Computed values

[r2SCAN+rVV10] CaB3O3(OH)5·H2O in P-1: valence-band separation Ev1 − Ev2 = 0.00 eV
[r²SCAN] monoclinic Rh₂MnNa₂S₆ in C2/m: CBM effective mass = 3.10 m_0
[r²SCAN] monoclinic PuLiClF₄ in C2/m: valence-band separation Ev1 − Ev2 within the VBM spin channel = 0.00 eV
[r²SCAN] tetragonal Al₈Ru in I4/mmm: nearest-neighbour spacing d(Al–Al) = 2.68 Å, first-neighbor distance r(Ru–Al) = 2.70 Å
[r²SCAN] cubic RhInSr₂O₆ in Fm3̄m: bare conduction-electron plasma energy Ep = 1.43 eV, energy of the lowest plasmon mode = 0.79 eV, above-plasmon transparency window width = 0.35 eV, solar absorptance of an opaque sample = 79 %, T_lum (film thickness 10 nm) = 81 %, average interband ε₂ between 800 and 2500 nm = 1.6
[r²SCAN] tetragonal SnNi₂Er₂ in P4/mbm: interband imaginary permittivity ε″ at 3 eV = 13, interband imaginary permittivity ε″ at 5 eV = 7.1
[r2SCAN+rVV10 shifted to the HSE06 gap] C16H10CrO6S in P21/m: long-wavelength index of refraction = 1.97, ion-clamped dielectric constant = 3.86, n at 589 nm = 2.13, zero-frequency electronic birefringence Δn(0) = 0.437, birefringence at a wavelength of 589 nm = 0.644, Abbe number = 5.3
[r2SCAN+U] orthorhombic ScCoAg₂F₇ in Imma: avg. Bader charge (Ag) = 0.81 e, avg. Bader charge (Co) = 1.56 e, avg. Bader charge (Sc) = 2.25 e, avg. Bader charge (F) = -0.78 e